{"formula": "Ba23PbMo8O48", "sg": "P1", "xc": "r2SCANh", "ΔH_f [eV/atom]": -2.74}
{"formula": "TaN", "sg": "P-6", "xc": "r²SCAN", "ΔH_f [eV/atom]": -1.33, "experimental value": "TaN (phase not stated): formation enthalpy = -58.2 kcal/mol, or -1.26 eV/atom (298 K)"}
{"formula": "Ti3AlGeSi4", "sg": "Cmc21", "xc": "r²SCAN", "ΔH_f [eV/atom]": -0.52}
{"formula": "Ga2Al7As9", "sg": "P63cm", "xc": "r2SCAN+rVV10", "ΔH_f [eV/atom]": -0.57}
{"formula": "K2Si2O5", "sg": "I4/mcm", "xc": "r²SCAN", "ΔH_f [eV/atom]": -2.64, "experimental value": "K2Si2O5 (γ): formation enthalpy = -593.5 kcal/mol (298 K)"}
{"formula": "WPt", "sg": "R-3m", "xc": "r²SCAN", "ΔH_f [eV/atom]": -0.02}
{"formula": "LaZr2N4", "sg": "Fd-3m", "xc": "r²SCAN", "ΔH_f [eV/atom]": -1.51}
{"formula": "Hf4C3N", "sg": "Pm-3m", "xc": "r²SCAN", "ΔH_f [eV/atom]": -1.36}